DFT results

With HSE06, we obtain for S_O-Al_Hf in monoclinic hafnium oxide (charge 0, spin 1/2, on the O site with 3 Hf at a mean 2.08 Å, about C1 symmetry, nucleus: O with 3 Hf at 2.09 to 2.12 Å, 3.04 Å from the atom with the most spin) (remark: this charge is never the stable one) a Fermi contact hyperfine coupling a_iso of ¹⁷O of -4.85 MHz, an anisotropic part b of the ¹⁷O hyperfine interaction (A∥ = a_iso + 2b) of -3.23 MHz, an oxygen-17 quadrupole coupling constant (QCC) of 1.75 MHz, a nuclear quadrupole coupling asymmetry η of 0.69, a local spin population from Voronoi analysis of 0.022 electrons and an atomic s spin population ρs (PAW sphere) of 0.001 electrons.